First-principles data

Fe3NiP4 (space group Pm, No. 6) / r2SCAN / average atomic basin volume of iron from Bader analysis: 9.3 Å3 / average atomic basin volume of nickel from Bader analysis: 9.7 Å3 / average atomic basin volume of phosphorus from Bader analysis: 13.7 Å3
LiAg2IBr6 (space group P1) / r2SCAN+rVV10 / average atomic basin volume of lithium from Bader analysis: 3.9 Å3 / average atomic basin volume of silver from Bader analysis: 21.6 Å3 / average atomic basin volume of iodine from Bader analysis: 30.6 Å3 / average atomic basin volume of bromine from Bader analysis: 34.6 Å3
MnZrO3 (space group R-3, No. 148) / r2SCAN+U / average atomic basin volume of manganese from Bader analysis: 10.4 Å3 / average atomic basin volume of zirconium from Bader analysis: 10.3 Å3 / average atomic basin volume of oxygen from Bader analysis: 13.7 Å3
CaRu2O6 (space group Pnma, No. 62) / r2SCAN / average atomic basin volume of calcium from Bader analysis: 11.3 Å3 / average atomic basin volume of ruthenium from Bader analysis: 9.9 Å3 / average atomic basin volume of oxygen from Bader analysis: 12.2 Å3
V2Ni3Rh4 (space group C2/m, No. 12) / r2SCAN / average atomic basin volume of vanadium from Bader analysis: 9.1 Å3 / average atomic basin volume of nickel from Bader analysis: 11.2 Å3 / average atomic basin volume of rhodium from Bader analysis: 15.3 Å3
RbCuCl3 (space group C2/c, No. 15) / r2SCAN+U+rVV10 / average atomic basin volume of rubidium from Bader analysis: 27.5 Å3 / average atomic basin volume of copper from Bader analysis: 10.5 Å3 / average atomic basin volume of chlorine from Bader analysis: 28.6 Å3
SrAg2GeSe4 (space group I222) / r2SCAN+rVV10 / average atomic basin volume of silver from Bader analysis: 21.6 Å3 / average atomic basin volume of strontium from Bader analysis: 20.2 Å3 / average atomic basin volume of germanium from Bader analysis: 14.8 Å3 / average atomic basin volume of selenium from Bader analysis: 30.7 Å3
La2ZnS4 (space group Pnma, No. 62) / r2SCAN+rVV10 / average atomic basin volume of lanthanum from Bader analysis: 21.7 Å3 / average atomic basin volume of zinc from Bader analysis: 13.6 Å3 / average atomic basin volume of sulfur from Bader analysis: 33.4 Å3
CaV2Al20 (space group Fd-3m, No. 227) / r2SCAN / average atomic basin volume of calcium from Bader analysis: 13.0 Å3 / average atomic basin volume of vanadium from Bader analysis: 15.0 Å3 / average atomic basin volume of aluminum from Bader analysis: 16.6 Å3
Y4Ru3Pd (space group P4/mmm, No. 123) / r2SCAN / average atomic basin volume of yttrium from Bader analysis: 14.6 Å3 / average atomic basin volume of ruthenium from Bader analysis: 25.3 Å3 / average atomic basin volume of palladium from Bader analysis: 25.4 Å3
CaNb4O11 (space group P6322) / r2SCAN / average atomic basin volume of calcium from Bader analysis: 12.6 Å3 / average atomic basin volume of niobium from Bader analysis: 8.9 Å3 / average atomic basin volume of oxygen from Bader analysis: 13.8 Å3
SrNiSn2 (space group Pnma, No. 62) / r2SCAN / average atomic basin volume of strontium from Bader analysis: 20.2 Å3 / average atomic basin volume of nickel from Bader analysis: 18.1 Å3 / average atomic basin volume of tin from Bader analysis: 30.6 Å3